zinc-blende GaAs (space group F-43m), Ru on Ga's site, net spin 1 μB at charge 0 and 2 μB at charge -1 by HISS (remark: the spin is unsure; such values missed their lab check) → Franck–Condon shift d_FC in charge state 0, from the geometry of charge state -1 0.20 eV, S_HR in charge state 0, from the geometry of charge state -1 13, energy of the effective phonon mode at charge 0, 1D configuration coordinate for the 0/-1 transition 14 meV, Franck–Condon shift d_FC in charge state -1, from the geometry of charge state 0 0.19 eV, S_HR in charge state -1, from the geometry of charge state 0 13, energy of the effective phonon mode at charge -1, 1D configuration coordinate for the 0/-1 transition 14 meV
Na + Rb system (two neutral atoms in free space), lowest electronic state found, relative to the separate atoms by scalar-relativistic PBE0 (remark: not checked against measurements) → E_int at R = 0.2 Å 7807.8 eV, E_int at R = 0.25 Å 4906.2 eV, E_int at R = 0.3 Å 3213.7 eV, E_int at R = 0.35 Å 2188.7 eV, E_int at R = 0.4 Å 1549.7 eV, E_int at R = 0.45 Å 1137.2 eV
O-O dimer formed by self-trapped holes (peroxide, defect charge +2) in an amorphous oxide with cation ratio In:Ga:Zn = 4:1:1 by r2SCAN meta-GGA (remark: a learned potential made the glass; not checked against measurements, and a related check on crystals missed) → site-to-site standard deviation of the +2/0 thermodynamic transition level (sites at the valence band edge) 0.07 eV, std. dev. over VBM sites of the (+2/0) CTL above the VBM 0.06 eV
Si, point defect Pd(Si), in its lowest form at each charge by HSE06 hybrid DFT (remark: the spin is unsure) → relaxation volume in charge state 0 -2.2 Å³, minimum dE_f/dε over defect orientations for biaxial tensile strain in the (001) plane, charge state 0 -68 meV/%, upper bound over defect orientations of the formation energy change per unit tensile biaxial strain in the (001) plane, defect charge 0 182 meV/%, strain derivative of the defect formation energy for uniaxial stress along [110] (tensile strain positive), charge state 0, minimum over defect orientations -62 meV/%, dE_f/dε for uniaxial stress ∥ [110] (ε > 0 in tension, q = 0, max. over orientations) 85 meV/%